Calculated properties

[r2SCAN+SOC] Cu3BiS4 in I-42m, neutral H interstitial, 32-atom cell, from the pure elements (remark: doubtful: it includes the strain energy of another functional's geometry): formation energy = 0.13 eV